Crystal, Case, Method, Remark, VRH bulk modulus [GPa], G_VRH [GPa]
polar orthorhombic (Pca21) HfO2 with Y on 3.12% of the cation sites and P on 3.12% of the cation sites, "stress-free, one quasi-random Hf30YPO64 cell", r2SCAN meta-GGA, not checked against measurements, 201, 103